First-principles data

- orthorhombic La2CoO4: PBEsol density of states within about 0.4 eV of the Fermi energy 0.333 states/eV per atom, spin polarisation of the electronic states near the Fermi level -59.31 %, highest spin moment of any atom 1.310 Bohr magnetons; vs observed: ordered moment = 2.9 μB (for Co)
- CaPd3Au2 (P6/mmm): HSE06 density of states within about 0.4 eV of the Fermi energy 0.340 states/eV per atom
- MoN (P31c): AM05 density of states within about 0.4 eV of the Fermi energy 0.392 states/eV per atom
- Pd5Al3 (Pbam), Pt substituting for Pd (next to 5 Al and 7 Pd), 1 in 20: rMS-RPBEl density of states within about 0.4 eV of the Fermi energy 0.323 states/eV per atom